First-principles data

Crystal, System, Theory, Mean Bader charge on 2 Hf atoms at 4.5 Å from the defect centre [e]
monoclinic HfO2, "strontium-niobium pair (Sr_Hf–Nb_Hf), charge state -1", r2SCAN, 2.65